Within r2SCAN+rVV10 with HSE06 band edges, Fm-3m ZrO2(110) on Pnma GeSe(100) is found to have a barrier height for holes going from ZrO2 to GeSe of -2.99 eV and a barrier height for electrons going from GeSe to ZrO2 of 0.68 eV.

crystalline TaWC2/a-ZrO2 was studied in r2SCAN with HSE06 band edges (remark: a learned potential made the glass; doubtful), where its ΦBp equals 3.857 eV.